Computed values

Ba1 Cu1 Sn1 (C2/m, #12) by HSE → calculated band-gap energy 0.00 eV
Ni1 O4 Ta1(110) surface (I41md, #109), 11.6 Å thick by r²SCAN+rVV10 → magnetization M 0.17 μB per atom